First-principles data

At the one-shot HSE06 on r²SCAN+rVV10 orbitals and geometries level, a free-standing (011) film of 8 cation layers cut from monoclinic (P21/c) HfO2 (with 3 × (O added as a peroxide) on each face per 37 Å² cell) (remark: this method missed its lab check; the k-mesh can miss a band edge) shows an average bulk-referenced IP of the two surfaces of 9.21 eV.
According to one-shot HSE06 on r²SCAN+rVV10 orbitals and geometries, an unsupported 8-cation-layer Hf0.5Zr0.5O2 (201) slab cleaved from the antipolar Pbca phase (indexed on a 10.0 × 5.2 × 5.1 Å cell, Hf and Zr in alternate planes, with 3 H2O taken up on each face per 75 Å² cell) (remark: this method missed its lab check; sensitive to the arrangement of H; the k-mesh can miss a band edge) has a depth of the bulk valence band maximum below the higher of the two surface vacuum levels of 8.06 eV and a bulk-based ionization potential (IP) of the surface with lower E_vac of 7.70 eV.